First-principles data

amorphous SiO₂ surface bearing 4.1 OH groups per nm², reaction O-H* + Hf(MeCp)2Me(OMe) → O-Hf(MeCp)2Me* + MeOH (Hf(MeCp)2Me(OMe) = methoxo(methyl)bis(methylcyclopentadienyl)hafnium) at a full inhibitor layer of butylphosphonic acid (bound by BuPO3H2 + OH* → PC4H10O3* + H2O; 3.4 per nm²), less one molecule per cell,, 1.45 nm² surface unit cell by ωB97M-V//r²SCAN+rVV10 (remark: not checked against measurements; a spectator ligand has slipped on or left its metal; from a constrained structure, not a true saddle; one patch of a glass that a learned potential made; the slab has a lower form) => transition-state energy (relative to the separated reactants) 0.36 eV, activation barrier (from the adsorbed state) 1.36 eV, shift of the transition-state energy by the inhibitor (inhibited less uninhibited surface, each at its best site) 1.27 eV
amorphous Si₃N₄ film surface with NH₂ and NH site densities of 4.3 and 4.3 nm⁻², respectively, reaction N-H* + MoOF4 → N-MoOF3* + HF, 1.16 nm² surface unit cell by HSE06-D3(BJ)//r²SCAN+rVV10 (remark: r2SCAN+rVV10 missed its lab check on barriers; its edge-sharing tetrahedra may be unusually reactive; one patch of a glass that a learned potential made; the slab has a lower form) => transition-state energy (relative to the separated reactants) -0.85 eV
clean (0001) facet of Ru, reaction HfCp(NMe2)3 → Hf(C5H5)(NMe2)2* + NMe2* (HfCp(NMe2)3 = (cyclopentadienyl)tris(dimethylamido)hafnium) at a full inhibitor layer of acetic acid (bound by AcOH → C2H3O2* + ½ H2; 7.6 per nm²), less one molecule per cell,, 1.57 nm² surface unit cell by r²SCAN+rVV10 (remark: not checked against measurements; from a constrained structure, not a true saddle) => transition-state energy (relative to the separated reactants) 3.82 eV, activation barrier (from the adsorbed state) 4.47 eV, shift of the transition-state energy by the inhibitor (inhibited less uninhibited surface, each at its best site) 6.31 eV
amorphous Al2O3 with 7.2 OH per nm², reaction [C4H10O3P]* + Ru(tmm)(CO)3 → [C4H10O3P]Ru(tmm)(CO)2* + CO (Ru(tmm)(CO)3 = tricarbonyl(trimethylenemethane)ruthenium) at a full inhibitor layer of butylphosphonic acid (bound by BuPO3H2 + OH* → PC4H10O3* + H2O; 5.4 per nm²), 1.11 nm² cell by rev-vdW-DF2//r²SCAN+rVV10 (remark: not checked against measurements; from a constrained structure, not a true saddle; one patch of a glass that a learned potential made; the reference layer relaxed to a lower form; the slab has a lower form) => transition-state energy (relative to the separated reactants) 3.44 eV, activation barrier (from the adsorbed state) 3.94 eV